NbHf3C4 [Cmmm, No. 65], O atom occupying a C lattice site (next to 4 Hf and 2 Nb), 1 in 16; r²SCAN; substitution energy -3.50 eV
HgCu2GeS3Se [Cm, No. 8], Cd atom occupying a Hg lattice site, 1 in 4; HSEsol; calculated widest gap near the Fermi level 1.034 eV; calculated gap between filled and empty levels 1.034 eV
Zn3HgSe2Te2 [R3m, No. 160]; MACE-MPA-0 (machine-learned potential); shear modulus (Hill average) 18.25 GPa; Young's modulus (Hill average) 48.15 GPa; elastic constant C11 72.08 GPa; elastic constant C12 31.53 GPa; elastic constant C13 26.98 GPa; elastic constant C33 85.14 GPa
ScAg3Zn2 [P63/mmc]; r²SCAN+D3(BJ)-ATM; formation energy -0.15 eV per atom